DFT results

AlZr4C3 (P6_3/mmc, No. 194), neutral native zirconium interstitial (Zr(i)), 48 atoms per supercell, pure elements as reference | OFR2 (remark: doubtful: it includes the strain energy of another functional's geometry) | defect formation energy: 0.17 eV
Pt5S4Se5Te (P3m1), neutral S-on-Pt antisite (site 4 of 5), 45-atom cell, from the pure elements | HSE06+D3(BJ) (remark: doubtful: it includes the strain energy of another functional's geometry) | defect formation energy: 2.55 eV
ordered Sn0.25Si0.25Ge0.5 (Cm, No. 8), neutral tin-on-silicon antisite (SnSi) (site 2 of 4), 32 atoms per supercell, pure elements as reference | PBEsol | defect formation energy: 0.10 eV
WTi (Pmmn, No. 59), neutral titanium-on-tungsten antisite (TiW) (next to 12 Ti and 2 W), 32-atom supercell, Ti-rich conditions | PET-OMat-S (machine-learned potential) | defect formation energy: 0.31 eV
RhIr2RuLa6 (R3, No. 146), neutral native rhodium interstitial (Rh(i)), 30 atoms per supercell, pure elements as reference | r2SCAN | defect formation energy: -0.86 eV
Sn3P4 (R-3m, No. 166), neutral phosphorus-site vacancy (VP) (site 2 of 2), 28-atom supercell, Sn-rich conditions | PBEsol | defect formation energy: 0.30 eV
Bi2AgRuO6 (R3, No. 146), neutral hydrogen interstitial (H(i)), 30 atoms per supercell, pure elements as reference | PBEsol (remark: doubtful) | defect formation energy: -0.59 eV
Cu3Hf5 (P4/mmm, No. 123), neutral copper-on-hafnium antisite (CuHf) (8-fold site), 32-atom supercell, Hf-rich conditions | MACE-MPA-0 (machine-learned potential) | defect formation energy: 0.87 eV